Simulation summary

(11-20) GaAlNP surface (P3m1), 5.3 Å thick layer
functional: DFT-LDA
remark: doubtful: it includes the strain energy of another functional's geometry
E_surf: 0.89 J/m^2

InScZnO4 (R3m), (11-20) surface, 3.4 Å film
functional: DFT (PBEsol)
E_surf: 0.92 J/m^2

indium gallium arsenide (InGa3As4) (Cm), (010) facet, 4.1 Å thick layer
functional: DFT (PBEsol)
E_surf: 0.48 J/m^2

(010) Zr4CN3 surface (C2/m), 8.1 Å thick layer
functional: PET-OMat-S (machine-learned potential)
E_surf: 2.50 J/m^2

indium sulfide (InS) (Pnnm), (010) facet, 21.4 Å thick layer
functional: DFT (PBEsol)
remark: doubtful: it includes the strain energy of another functional's geometry
E_surf: 0.86 J/m^2

(110) zincblende MgO surface, 8.0 Å thick layer
functional: rigid-ion Morse (force field)
E_surf: 1.28 J/m^2
measured: MgO (Fm-3m): mean surface energy 1.2 J/m² (approximate experimental value)

low quartz (SiO2), (0001) facet, 5.5 Å thick layer
functional: SevenNet-0+D3(BJ) (machine-learned potential)
E_surf: 2.45 J/m^2
measured: SiO2 (quartz, P3121): mean surface energy 0.78 J/m² (powder)

(11-20) B2NP surface (P3m1), 7.2 Å thick layer
functional: DFT (r2SCAN)
remark: doubtful: it includes the strain energy of another functional's geometry
E_surf: -0.01 J/m^2

(110) CsCl-type NiAl surface, 8.1 Å thick layer
functional: DFT (r2SCAN)
E_surf: 1.76 J/m^2

TaW (P2/m), (010) surface, 20.4 Å film
functional: EAM (force field)
E_surf: 2.26 J/m^2

(10-10) B4 MgS surface, 13.9 Å thick layer
functional: DFT (PBEsol)
E_surf: 0.60 J/m^2

HgZnTe2 (P3m1), (11-20) surface, 4.4 Å film
functional: RPBE+D3(BJ)
remark: doubtful: it includes the strain energy of another functional's geometry
E_surf: 0.49 J/m^2

Sn3Si (I-42d), (110) surface, 8.4 Å film
functional: DFT-LDA
remark: doubtful: it includes the strain energy of another functional's geometry
E_surf: 0.63 J/m^2

Al2NP (P3m1), (11-20) surface, 7.0 Å film
functional: DFT (PBE)
E_surf: 0.35 J/m^2

(110) cubic GaAs surface, 10.0 Å thick layer
functional: bond-order (force field)
E_surf: 1.09 J/m^2
measured: surface energy 0.86 J/m² (zinc-blende, (110) face)

(110) cubic BAs surface (F-43m), 20.4 Å thick layer
functional: SevenNet-l3i5 (machine-learned potential)
E_surf: 1.01 J/m^2

nickel chromium telluride (NiCr2Te4) (C2/m), (001) facet, 17.9 Å thick layer
functional: WC
remark: doubtful: it includes the strain energy of another functional's geometry
E_surf: 1.04 J/m^2

iridium silicide (IrSi2) (Fm-3m), (111) facet, 9.8 Å thick layer
functional: DFT (r2SCAN)
E_surf: 1.18 J/m^2

Ru3Pt intermetallic (Pm-3m), (111) facet, 8.8 Å thick layer
functional: PET-OMAD-S (machine-learned potential)
E_surf: 2.32 J/m^2

(001) CrB-type WB surface, 10.9 Å thick layer
functional: DFT (PBE)
E_surf: 3.44 J/m^2

mercury zinc selenide (HgZnSe2) (P3m1), (11-20) facet, 6.2 Å thick layer
functional: PET-OMAD-S (machine-learned potential)
E_surf: 0.23 J/m^2

(10-10) wurtzite CdSe surface, 11.2 Å thick layer
functional: DFT (PBEsol)
E_surf: 0.30 J/m^2

lead cadmium sulfide (PbCdS2) (Pmn2_1), (100) facet, 7.7 Å thick layer
functional: DFT (PBEsol)
E_surf: 0.34 J/m^2

iron cobalt silicide (FeCo2Si6) (P-3m1), (10-10) facet, 13.0 Å thick layer
functional: PET-OMat-S (machine-learned potential)
E_surf: 1.70 J/m^2